Computed values

Formula  Symmetry  Method  Shear modulus of elasticity [GPa]  Modulus of elasticity [GPa]  experiment
Zr32GeTe31  Cm  r2SCAN  49  126  -
ordered In0.5Al0.5N  I-42d  r²SCAN+rVV10  88  227  -
calcium titanium trioxide (CaTiO3)  R-3  r2SCAN  66  173  CaTiO3 (perovskite, Pnma): shear modulus = 104 GPa
Pd5Zn2Al  Pbam  r2SCAN  53  143  -
Al2Cu2Te3Se  C2  r2SCAN  28  73  -
AlCuY  P-62m  r2SCAN  45  116  -
HgPt2S3  P-3m1  r2SCAN  27  73  -
MnCu3  Pm-3m  r2SCAN  53  142  -
Ni2Te4I  C2  r²SCAN+rVV10  18  46  -
half-Heusler PtMgSb  F-43m  r2SCAN  38  102  -
NiU  I2_13  r2SCAN  73  192  -
Ga4Fe3V9  P-43m  r2SCAN  81  205  -
Zr36Ge17BiN18  P-6m2  r2SCAN  78  202  -
Ru3ZrC  Pm-3m  r2SCAN  167  417  -
Sc2BiO2  I4/mmm  PBEsol  38  99  -
InHf24Si15  Imm2  r2SCAN  100  245  -
niobium gallium carbide MAX phase  -  PBEsol  115  287  -
CuTmS2  Pnma  r2SCAN  36  95  -
B2 ZnSc  Pm-3m  r²SCAN+rVV10  52  130  -
VTaC  P3m1  r²SCAN+rVV10  127  327  -
cubic titanium disulphide  Fd-3m  r2SCAN  34  85  -
K2GeAs2  Ibam  r²SCAN+rVV10  11  28  -
CuTa2  I4/mcm  r2SCAN  100  258  -
Rh2YGe2  I4/mmm  r2SCAN  71  184  -